Calculated properties

Compound & Case & Functional & Remark & Result \\
\hline
one N atom replacing one O atom in a-InGaZnO$_4$ & O site, original bond lengths Ga–O 1.89 Å, Zn–O 2.07 and 2.15 Å, In–O 2.13 Å, E$_F$ at the CBM, referenced to ½N$_2$ and ½O$_2$ & HISS & a learned potential made the glass; not checked against measurements, and a related check on crystals missed; a single hole may be bound too weakly; one site in one model & energy of formation for charge state 0 4.78 eV \\
PH$_3$/TiN(100) adsorption system with a bare substrate & molecular adsorption, coverage 0.86 nm⁻² & r²SCAN+rVV10 & the program warned about an electronic state & shortest bond from adsorbate P to surface Ti 2.63 angstrom; largest change in phosphorus-hydrogen bond length on adsorption -0.002 angstrom \\
gaseous OsF6 & name: osmium hexafluoride & ωB97X-D3(BJ) & - & osmium–fluorine distance (centre to ligand) 1.829 angstrom; smallest angle subtended at osmium by two bonded fluorine atoms 89 deg; largest angle subtended at Os by two F atoms 180 deg \\
Mo((CH3)3CNH)(NH2) adsorbed on Mo/N-terminated β-Mo2N(001) & - & optB88-vdW//rev-vdW-DF2 & the same calculation in rev-vdW-DF2 missed its lab check; the program warned about an electronic state & E$_f$ (vs. Mo(s), CH$_4$(g), NH$_3$(g), H$_2$(g)) 0.67 eV \\